Calculated properties

Crystal, Symmetry, Method, RPA reaction energy for release of solid S [eV per S atom]
AgHg2GaS4, I-42m, the RPA on a reaction (on r2SCAN's orbitals), 0.37